Computed values

At the r²SCAN-D4/SMD//B3LYP-D4 with no outer waters level, the addition of NH3 to [Sn(NH3)4]²⁺ to form [Sn(NH3)5]²⁺ in aqueous solution (remark: the same calculation in ωB97M-V/SMD missed its lab check; the method's mean absolute error on like measurements is 8.8 log units) shows a log10 of the association constant at 25 °C of -1.9.
According to r2SCAN, a Co interstitial (Co_{i}) in elemental silicon (lowest-energy configuration for each charge state) (remark: the spin is unsure) has a lowest eigenvalue of the elastic dipole tensor in charge state 0 (positive for lattice expansion) of 3.3 eV, a second-largest principal component of the elastic dipole tensor for charge state 0 (positive if the defect expands the lattice) of 3.3 eV and a largest eigenvalue of the defect force-dipole tensor at charge 0 (positive when the defect expands the lattice) of 3.6 eV.
According to HSE06 ΔSCF on r²SCAN geometries, an In atom (with a share of the trapped electrons; neighbours O at 2.16, 2.22 and 2.26 Å; H at 2.28 Å; nearest metal In at 2.80 Å; 1.71 Å from the defect) at an O vacancy holding one H (charge -1; as H on metal; the missing O was bonded to 2 In and 1 Zn; nearest metals In at 1.7 Å, In at 2.1 Å, Zn at 2.1 Å, In at 3.4 Å and In at 3.5 Å) in In-Ga-Zn oxide (amorphous, 4:2:3 metal atomic ratio) (remark: not checked against measurements; a learned potential made the glass; metals trap two of the electrons, and in HSE06 such forms are almost never as stable as charge +1; without the cell's charged background, about 0.2 eV higher per unit of positive charge) has an In 3d core-level shift (CLS) from the mean In binding energy in the pristine film of 0.19 eV.
According to CCSD(T)//ωB97X-D3(BJ), the gas-phase dissociative electron attachment e⁻ + iPrNH2 → iPr + NH2⁻ (parent molecule: isopropylamine) (remark: not checked against measurements) has a thermodynamic threshold (T = 0 K) of 2.88 eV.
At the r²SCAN on r²SCAN+rVV10 geometries level, a freestanding (101)-oriented tetragonal ZrO2 (P42/nmc) thin film with a thickness of 5 cation layers (indexed with a = 3.6 Å, b = 3.6 Å, c = 5.2 Å, coverage of 3 H2O per 45 Å² on each surface) (remark: not checked against measurements; sensitive to the arrangement of H) shows a magnitude of the vacuum-level step across the film of 0.00 eV.
According to PBE0-D3(BJ)//ωB97X-D3(BJ), the gas-phase ion-pair formation e⁻ + Te(SiMe3)F → TeF⁻ + SiMe3⁺ + e⁻ (remark: not checked against measurements) has a thermodynamic threshold (T = 0 K) of 6.96 eV.
According to ωB97M-V/SMD//B3LYP-D4 with 12 explicit outer waters, the aqueous equilibrium [Ta(OH)4(H2O)2]⁺ ⇌ [TaO(OH)3(H2O)2] + H⁺ (remark: this method missed its lab check; the method's mean absolute error on like measurements is 1.6 log units) has a −log₁₀ Ka (T = 25 °C) of 3.4 and a ΔrG° at 25 °C of 19.6 kJ mol⁻¹.
At the r2SCAN level, an O atom (bonded to 2 In, 1 Ga and 1 Zn; 3.92 Å from the defect) at an O vacancy holding one H (charge -1; as H on metal; the missing O was bonded to 1 Ga and 2 Zn; nearest metals Ga at 1.9 Å, Zn at 2.0 Å, Zn at 2.5 Å, Zn at 3.5 Å and Zn at 3.6 Å) in In-Ga-Zn oxide (amorphous, 1:1:4 metal atomic ratio) (remark: such values missed their lab check; a learned potential made the glass; metals trap two of the electrons, and in HSE06 such forms are almost never as stable as charge +1; includes a lasting rearrangement of the glass) shows a ¹⁷O quadrupolar coupling constant C_Q of 3.24 MHz and an asymmetry parameter of the nuclear quadrupole interaction of 0.55.
At the rev-vdW-DF2 level, Ti5Si3(0001) slab with Si/Ti termination and a NH adsorbate layer (surface cell area 1.44 nm²) (remark: not checked against measurements; the surface itself rearranges; the program warned about an electronic state) shows an average formation energy per adsorbate with respect to NH3 and H2 gases, 12.5 adsorbates/nm² of -0.66 eV and an average formation energy per adsorbate with respect to NH3 and H2 gases, 14.6 adsorbates/nm² of -0.57 eV.
At the rev-vdW-DF2 level, CoCl2* + Zn* -> CoCl* + ZnCl* on Co (0001) (remark: the saddle is only one stage's, and another may be higher; DFT didn't follow the whole path; the saddle is mainly another motion than the bond's breaking) shows a transition-state Co–Cl bond length for the bond being broken of 5.01 Å, a length of the forming Cl-Zn bond in the transition state of 2.12 Å, a magnitude of the imaginary frequency at the transition state in the rigid-slab approximation of 30 cm⁻¹, a q_ads(TS), net Bader charge of -0.18 e and a zero-point energy correction to the forward activation energy of -0.01 eV.
According to rev-vdW-DF2, Ir(acac)(CO)2 adsorbed on Ir(111) precovered with 7.4 O per nm² (1.61 nm² cell, acac: acetylacetonate) (remark: this method missed its lab check on clean surfaces) has an adsorbate binding energy (negative = attractive) of -1.46 eV and an adsorption energy difference from the bare surface (positive if weaker) of 1.53 eV.
According to ωB97M-V//ωB97X-D3(BJ), gaseous Os(OH)2 (name: dihydroxoosmium) (remark: a ground state's spin is unsure) has an E(anion, optimized) − E(anion, neutral geometry) of -0.55 eV.
At the HISS level, an As dangling bond (backed by one As, one Ga and one In) with O in place of the As near the interface of Al2O3 on As-terminated In0.5Ga0.5As(001) (0.9 Å inside the In0.5Ga0.5As from interface 1, where its top As-terminated (001) surface meets Al2O3) (remark: one site in one model; one charge is only metastable; the defect moves or rebonds away from this site; its depth differs with its charge; the same calculation in HSE06 missed its lab check) shows a +2/+1 CTL relative to the In0.5Ga0.5As VBM of -1.17 eV.
According to RPBE//r²SCAN+rVV10, the reaction Ti* + Hhfac(g) → Ti(hfac)* + H* (on O) at a top Ti atom (originally bonded to 5 O) on adsorbate-free anatase TiO2(101) (1.55 nm² surface cell) (remark: not checked against measurements) has a ΔE of ligand uptake of 0.14 eV.
At the r2SCAN level, an O atom (neighbours Zn at 1.91 Å (which has 4 O), Zn at 1.93 Å (3 O), In at 2.19 Å (5 O), In at 2.41 Å (6 O); 3.43 Å from the defect) at an O vacancy (charge +2; the missing O was bonded to 2 In and 1 Zn; nearest metals In at 2.0 Å, In at 2.1 Å, Zn at 2.8 Å, Zn at 3.3 Å and Zn at 3.5 Å) in amorphous indium zinc oxide with an atomic In:Zn ratio of 1:1 (remark: such values missed their lab check; a learned potential made the glass) shows a ¹⁷O quadrupolar coupling constant C_Q of 2.77 MHz and an asymmetry parameter of the nuclear quadrupole interaction of 0.31.
At the r²SCAN with HSE06 band edges + a polaron self-interaction correction level, a W-on-Ce substitution (WCe) in cubic ceric oxide (remark: spin-orbit coupling matters here, and is left out; less sure for a partly filled d or f shell; r2SCAN misplaces the host's 4f levels; the host's gap may be too narrow) shows a (+1/+2) level relative to the valence band maximum of 3.15 eV and a (+1/+2) level's depth below the conduction band minimum of 0.48 eV.
According to r2SCAN, t-Hf0.5Zr0.5O2:Gd (P42/nmc) with 6.25% Gd on the cation sublattice and 1.56% charge-compensating V_O on the O sublattice (epitaxially strained to the (111) plane of the polar phase at +2% biaxial strain, in its own lowest-energy orientation, single Hf15Zr15Gd2O63 SQS) (remark: the same calculation in r2SCAN+rVV10 missed its lab check; the tetragonal cell is distorted, and is tetragonal only on average) has an energy relative to the polar orthorhombic Pca2_1 film of 6.6 meV per formula unit.
At the r2SCAN level, the extrinsic SF on (111) in beryllium selenide (F-43m) (spacing between periodic images d = 48 Å) (remark: not checked against measurements) shows a calculated band gap of the perfect crystal of 3.126 eV.
At the HSE06 level, a Si atom (bonded to 4 O at 1.58 to 1.65 Å; 3.1 Å from the defect's centre; 4.7 Å into the amorphous SiO2 from the interface) at interstitial H (charge +1; 5.1 Å into the amorphous SiO2 from the interface) in a stack of SiO2 on (111)-oriented Si (remark: one small model of the interface) shows a Si IAO charge (ground state) of 1.85 e.
At the HSE06-D3(BJ)//r²SCAN+rVV10 level, the etch step *GaCl + *N + HF(g) + H2O(g) → *GaCl-F + *N-H + H2O(g) (HF splitting its H-F bond over GaCl and N, with H2O as the proton's relay) on GaN(0001), with three Cl for every four top Ga atoms (N site with initial N–Ga bond lengths of 1.93, 1.94, 1.95 and 1.98 Å, cell area 1.05 nm²) (remark: not checked against measurements; a higher saddle may lie on the way; other bonds change too; the polar slab has an unscreened field; the saddle covers only a later part of the step) shows an activation barrier relative to the adsorbed state of 1.90 eV, a transition state energy with respect to the separated reactants of 0.67 eV and a highest overall barrier between any state and a later state, with the desorption step counted of 1.95 eV.
At the r²SCAN+rVV10 level, a parallel bilayer of MoSe2 with its upper layer shifted 1/6 of the cell's long diagonal from AbA AbA stacking (sites lettered from the bottom, anions in capitals, AbA BcB is at 1/3) (remark: not checked against measurements) shows an E − E(AbA BcB) of 45.16 meV per unit cell, an interlayer separation measured between the facing planes of atoms of 3.611 Å and a potential step (top vacuum minus bottom vacuum) of -8.1 mV.
At the CCSD(T)//ωB97X-D3(BJ) level, the gas-phase dissociative electron attachment e⁻ + TiCl3I → TiCl3 + I⁻ (remark: not checked against measurements; some of this molecule's thresholds have a large triples correction) shows a thermodynamic threshold (T = 0 K) of -0.45 eV.
At the RPBE//r²SCAN+rVV10 level, the reaction SiH3Cl(g) → SiH3* + Cl* (dissociative adsorption) at two neighbouring atoms of a step's edge (bare Si and bare Si) on bilayer-stepped 4H-SiC(000-1), otherwise H-saturated (2.62 nm² surface cell) (remark: not checked against measurements; a structure isn't fully relaxed; its electronic state is in doubt) shows an energy change on going from the separated reactants to the product of -2.16 eV.
According to PBE0-D3(BJ), gaseous [Mg(NMe2)2]2 has a magnitude of the dipole moment of 0.13 D, a HOMO eigenvalue of -5.05 eV, a calculated HOMO–LUMO gap of 4.29 eV, a zero-point energy (ZPE) of 855.3 kJ mol⁻¹, a standard molar entropy S°_m(298 K) of 640 J/(mol K) and a harmonic wavenumber of the strongest infrared band of 2925 cm⁻¹.